{"formula": "ordered Hf0.5Zr0.5O2(010) slab", "sg": "Pmmn", "case": "5.4 Å thick film", "xc": "MACE-MPA-0 (machine-learned potential)", "surface energy γ [J/m2]": 1.6}
{"formula": "calcium metatantalate(100) slab", "sg": "P4_2/mnm", "case": "4.9 Å thick film", "xc": "PET-OMAD-S+D3(BJ) (machine-learned potential)", "surface energy γ [J/m2]": 1.2}
{"formula": "ordered W0.5Mo0.5(110) slab", "sg": "P4/mmm", "case": "9.0 Å thick film", "xc": "PET-OMAD-S (machine-learned potential)", "surface energy γ [J/m2]": 3.2}
{"formula": "Ni3Sn4(001) slab", "sg": "C2/m", "case": "10.2 Å thick film", "xc": "PW91", "remark": "doubtful: it includes the strain energy of another functional's geometry", "surface energy γ [J/m2]": 0.8}
{"formula": "B20 chromium monosilicide(001) slab", "case": "6.8 Å thick film", "xc": "DFT (r2SCAN)", "remark": "doubtful: it includes the strain energy of another functional's geometry", "surface energy γ [J/m2]": 2.2}
{"formula": "CaZn2Sb2(11-20) slab", "sg": "P-3m1", "case": "8.8 Å thick film", "xc": "DFT (r2SCAN)", "remark": "doubtful: it includes the strain energy of another functional's geometry", "surface energy γ [J/m2]": 0.5}
{"formula": "CaMnSi", "sg": "P4/nmm", "case": "(100) surface, 9.7 Å film", "xc": "DFT (PBEsol)", "surface energy γ [J/m2]": 1.4}
{"formula": "RuSbS", "sg": "P21/c", "case": "(001) surface, 8.6 Å film", "xc": "DFT (LDA)", "remark": "doubtful: it includes the strain energy of another functional's geometry", "surface energy γ [J/m2]": 1.4}
{"formula": "zinc blende mercury selenide(110) slab", "case": "10.9 Å thick film", "xc": "r2SCAN+D3(BJ)", "remark": "doubtful: it includes the strain energy of another functional's geometry", "surface energy γ [J/m2]": 0.3}
{"formula": "CaLaCd2", "sg": "Fm-3m", "case": "(110) surface, 8.1 Å film", "xc": "DFT (r2SCAN)", "remark": "doubtful: it includes the strain energy of another functional's geometry", "surface energy γ [J/m2]": 0.8}
{"formula": "chalcopyrite beryllium silicon nitride(110) slab", "case": "10.1 Å thick film", "xc": "DFT (PBE)", "surface energy γ [J/m2]": 2.4}
{"formula": "InYAl2N4", "sg": "P3m1", "case": "(11-20) surface, 6.8 Å film", "xc": "DFT (PBEsol)", "remark": "doubtful: it includes the strain energy of another functional's geometry", "surface energy γ [J/m2]": 1.2}
{"formula": "ilmenite-type LiNbO3", "sg": "R-3", "case": "(0001) surface, 9.5 Å film", "xc": "PBE+D2", "remark": "doubtful: it includes the strain energy of another functional's geometry", "surface energy γ [J/m2]": 0.6}
{"formula": "aluminum tantalate(010) slab", "sg": "Pbcn", "case": "11.3 Å thick film", "xc": "DFT (PBEsol)", "surface energy γ [J/m2]": 1.3}
{"formula": "Mg2ZnSi2", "sg": "P2/c", "case": "(001) surface, 16.7 Å film", "xc": "DFT (r2SCAN)", "surface energy γ [J/m2]": 0.8}
{"formula": "CdHg2Zn3Se6(010) slab", "sg": "Cm", "case": "12.7 Å thick film", "xc": "PBEsol+D3", "remark": "doubtful: it includes the strain energy of another functional's geometry", "surface energy γ [J/m2]": 0.5}